Simulation summary

At the MS0 level, TiAg2S2Te (space group #36) shows a theoretical minimum direct band gap of 1.092 eV.